Computed values

At the PBEsol on HSE06 geometries level, the Ga–N complex (Ga$_{\mathrm{Zn}}$–N$_{\mathrm{O}}$) in wurtzite OZn in No. 186 (charge +1, spin 1/2, about Cs symmetry, nucleus: Zn with 3 O at 1.96 to 1.99 Å and 1 N at 2.00 Å, 2.0 Å from the atom with the most spin, mean of 2 alike) (remark: the isotropic part lacks core polarization) shows an isotropic ⁶⁷Zn hyperfine coupling a of -11.3 MHz and an axial ⁶⁷Zn hyperfine coupling b (A∥ = a + 2b) of 2.66 MHz.